[SevenNet-0 (machine-learned potential)] ordered GaP₀.₇₅As₀.₂₅ (space group Cc), neutral gallium-on-phosphorus antisite defect (Ga_{P}) (site 1 of 3), 32-atom cell, from the pure elements: formation energy = 1.47 eV
[SOGGA] TaCuGe2 (space group P4/nmm), neutral Cu-on-Ta antisite, 32-atom cell, from the pure elements (remark: doubtful: it includes the strain energy of another functional's geometry): formation energy = 2.14 eV